Crystal; Symmetry; Theory; Volume [Å3/atom]
α-AlNaO2; -; SevenNet-0 (machine-learned potential); 9.7
ordered Hf0.5Zr0.5STe; Cm, no. 8; rVV10; 27.5